First-principles data

rev-vdW-DF2 gives gaseous Y(C5HMe4)3 (C5HMe4 has SMILES Cc1c(C)c(C)[cH-]c1C) (from the crystal with space group R-3, 2 formula units per primitive cell) a molecular dipole moment of 0.03 D, a harmonic wavenumber of the lowest-frequency vibrational mode of 40 cm^-1 and an average Y–C bond length of 2.718 angstrom.

ωB97M-V without VV10//ωB97X-D3(BJ) predicts that gaseous CH3CHF (name: 1-fluoroethyl radical) has a molecular dipole moment of 1.64 D.

ωB97M-V without VV10//ωB97X-D3(BJ) gives gaseous GaH2(OEt) (name: ethoxodihydridogallium) a molecular dipole moment of 1.12 D.

ωB97M-V without VV10//ωB97X-D3(BJ) predicts that gaseous MgCp(SMe) (name: (cyclopentadienyl)(methanethiolato)magnesium) has a molecular dipole moment of 2.37 D.

scalar-relativistic r2SCAN predicts that a single gas-phase pair of neutral Os and Bi atoms (lowest-lying state found, taken as positive with the positive pole at Bi) has an electric dipole moment at an internuclear distance of 1.6 Å of 1.33 D, an electric dipole moment at an internuclear distance of 1.8 Å of 0.04 D, an electric dipole moment at an internuclear distance of 2 Å of 0.24 D, an electric dipole moment at an internuclear distance of 2.2 Å of 0.42 D and an electric dipole moment at an internuclear distance of 2.4 Å of 0.49 D.

scalar-relativistic r2SCAN predicts that an isolated pair of neutral Cl and Hg atoms (lowest electronic state found, positive if the Hg end is positive) has an electric dipole moment at an internuclear distance of 0.7 Å of -1.22 D, an electric dipole moment at an internuclear distance of 0.8 Å of 0.08 D, an electric dipole moment at an internuclear distance of 0.9 Å of 0.40 D, an electric dipole moment at an internuclear distance of 1 Å of 0.29 D, an electric dipole moment at an internuclear distance of 1.1 Å of 0.10 D and an electric dipole moment at an internuclear distance of 1.2 Å of -0.09 D.

ωB97X-D3(BJ) predicts that gaseous SiH2ClSiH2Cl has a molecular dipole moment of 0.00 D.

rev-vdW-DF2 gives gaseous In2(CH2SiMe3)4(OSiMe3)2 (CH2SiMe3 has SMILES C[Si](C)(C)[CH2-]) (from the crystal with space group P-1, 2 formula units per primitive cell) a molecular dipole moment of 0.32 D, an average In–O bond length of 2.207 angstrom and an average In–C bond length of 2.174 angstrom.

PBE0-D3(BJ) predicts that gaseous SbH2(NHtBu) has a dipole moment μ of 0.82 D, a HOMO level of -6.63 eV, a computed E_LUMO − E_HOMO of 6.03 eV, a zero-point vibrational energy (ZPVE) of 398.6 kJ/mol, a standard molar entropy S°_m(298 K) of 392 J/(mol K) and a harmonic ν̃ of the most intense IR band of 1896 cm^-1.

scalar-relativistic r2SCAN predicts that a single gas-phase pair of neutral Mn and Sr atoms (lowest-lying state found, taken as positive with the positive pole at Sr) has an electric dipole moment at an internuclear distance of 0.6 Å of -3.32 D, an electric dipole moment at an internuclear distance of 0.7 Å of -4.08 D, an electric dipole moment at an internuclear distance of 0.8 Å of 1.56 D, an electric dipole moment at an internuclear distance of 0.9 Å of 0.36 D, an electric dipole moment at an internuclear distance of 1 Å of -0.11 D and an electric dipole moment at an internuclear distance of 1.1 Å of -0.36 D.

PBE0-D3(BJ) predicts that gaseous PMe2(OiPr) has a dipole moment μ of 0.35 D, a HOMO level of -6.37 eV, a computed E_LUMO − E_HOMO of 6.24 eV, a zero-point vibrational energy (ZPVE) of 456.6 kJ/mol, a standard molar entropy S°_m(298 K) of 409 J/(mol K) and a harmonic ν̃ of the most intense IR band of 1014 cm^-1.

rev-vdW-DF2 predicts that gaseous TaCl5, the monomer of Ta2Cl10 (from the crystal with space group C2/m, 3 formula units per primitive cell) has a molecular dipole moment of 0.00 D and a harmonic wavenumber of the lowest-frequency vibrational mode of 61 cm^-1.

PBE0-D3(BJ) gives gaseous [InI3]2 a dipole moment μ of 0.63 D, a HOMO level of -7.77 eV, a computed E_LUMO − E_HOMO of 4.54 eV, a zero-point vibrational energy (ZPVE) of 10.6 kJ/mol, a standard molar entropy S°_m(298 K) of 593 J/(mol K) and a harmonic ν̃ of the most intense IR band of 178 cm^-1.

rev-vdW-DF2 gives gaseous Ga2(C10H22N2O2)(iPr)4 (C10H22N2O2 has SMILES CC(C)(C)N([O-])CCN([O-])C(C)(C)C) (from the crystal with space group P21/c, 4 formula units per primitive cell) a molecular dipole moment of 4.43 D, an average Ga–O bond length of 1.937 angstrom, an average Ga–C bond length of 2.015 angstrom and an average Ga–N bond length of 2.145 angstrom.

PBE0-D3(BJ) gives gaseous [Pb(OtBu)2]2 a dipole moment μ of 1.32 D, a HOMO level of -6.14 eV, a computed E_LUMO − E_HOMO of 5.24 eV, a zero-point vibrational energy (ZPVE) of 1314.0 kJ/mol, a standard molar entropy S°_m(298 K) of 829 J/(mol K) and a harmonic ν̃ of the most intense IR band of 1225 cm^-1.

PBE0-D3(BJ) predicts that gaseous Se(NEt2)2 has a dipole moment μ of 1.37 D, a HOMO level of -6.14 eV, a computed E_LUMO − E_HOMO of 5.91 eV, a zero-point vibrational energy (ZPVE) of 731.3 kJ/mol, a standard molar entropy S°_m(298 K) of 510 J/(mol K) and a harmonic ν̃ of the most intense IR band of 3130 cm^-1.

ωB97X-D3(BJ) gives gaseous MoO(HCOO)F3 a molecular dipole moment of 2.02 D.

scalar-relativistic r2SCAN gives a single gas-phase pair of neutral Br and Sb atoms (lowest-lying state found, taken as positive with the positive pole at Sb) an electric dipole moment at an internuclear distance of 1.3 Å of -2.60 D, an electric dipole moment at an internuclear distance of 1.4 Å of -2.59 D, an electric dipole moment at an internuclear distance of 1.5 Å of -2.47 D, an electric dipole moment at an internuclear distance of 1.6 Å of -2.26 D, an electric dipole moment at an internuclear distance of 1.8 Å of -1.61 D and an electric dipole moment at an internuclear distance of 2 Å of -0.75 D.

scalar-relativistic r2SCAN predicts that a single gas-phase pair of neutral Si and P atoms (lowest-lying state found, taken as positive with the positive pole at P) has an electric dipole moment at an internuclear distance of 1.5 Å of -0.98 D, an electric dipole moment at an internuclear distance of 1.6 Å of -1.11 D and an electric dipole moment at an internuclear distance of 1.8 Å of -1.30 D.

ωB97M-V without VV10//ωB97X-D3(BJ) predicts that gaseous MoCl(NH2) (name: amidochloromolybdenum) has a molecular dipole moment of 3.32 D.

scalar-relativistic r2SCAN predicts that an isolated pair of neutral P and Co atoms (lowest electronic state found, positive if the Co end is positive) has an electric dipole moment at an internuclear distance of 0.5 Å of 4.79 D, an electric dipole moment at an internuclear distance of 0.6 Å of 4.10 D, an electric dipole moment at an internuclear distance of 0.7 Å of 4.03 D, an electric dipole moment at an internuclear distance of 0.8 Å of 4.38 D, an electric dipole moment at an internuclear distance of 0.9 Å of 3.20 D and an electric dipole moment at an internuclear distance of 1 Å of 2.37 D.

ωB97M-V without VV10//ωB97X-D3(BJ) gives gaseous B(NH2)3 (name: triaminoborane) a molecular dipole moment of 0.01 D.

scalar-relativistic r2SCAN predicts that an isolated pair of neutral Ag and Sn atoms (lowest electronic state found, positive if the Sn end is positive) has an electric dipole moment at an internuclear distance of 1.4 Å of 0.22 D, an electric dipole moment at an internuclear distance of 1.5 Å of -0.13 D, an electric dipole moment at an internuclear distance of 1.6 Å of -0.47 D, an electric dipole moment at an internuclear distance of 1.8 Å of -0.41 D, an electric dipole moment at an internuclear distance of 2 Å of -0.67 D and an electric dipole moment at an internuclear distance of 2.2 Å of -0.76 D.

PBE0-D3(BJ) predicts that gaseous Co(thd)3 (thd: 2,2,6,6-tetramethyl-3,5-heptanedionato) has a dipole moment μ of 0.39 D, a HOMO level of -6.27 eV, a computed E_LUMO − E_HOMO of 5.23 eV, a zero-point vibrational energy (ZPVE) of 2235.7 kJ/mol, a standard molar entropy S°_m(298 K) of 1077 J/(mol K) and a harmonic ν̃ of the most intense IR band of 1642 cm^-1.